| formula | symmetry | system | functional | conduction band minimum below the vacuum level [eV] | experimental value |
|---|---|---|---|---|---|
| greenockite (CdS) | - | (21-30)-oriented surface, CdS termination above CdS, from the bulk band edges | r²SCAN+rVV10 | 4.7 | CdS (P63mc): electron affinity = 4.5 eV (approximate value) |
| CdInAsS | R3m | (01-18) surface, ending in CdInAsS over CdInAsS, from the bulk band edges | HSE06 | 4.7 | - |
| T′-La₂CuO₄ | - | (001)-oriented surface, half a layer of CuO₂ termination above La, from the bulk band edges | HSE06 | 4.7 | - |
| galena (PbS) | - | (111)-oriented surface, half a layer of Pb termination above S, from the bulk band edges | HSE06 | 3.1 | PbS (Fm-3m): electron affinity = 4.6 eV (300 K) |